G0W0 from r2SCAN predicts that SrSn3Te4 in Pm (start: r²SCAN, carriers: holes) has a mh* (G0W0, lightest direction) of 0.18 m_0, a hole mass mh at the G_0W_0 level (max. over directions) of 1.35 m_0, an assured G0W0 hole DOS effective mass of 0.38 m_0, a G₀W₀ valence-band complexity factor of 1.1 and an assured Nv*K* for holes from single-shot GW of 1.1.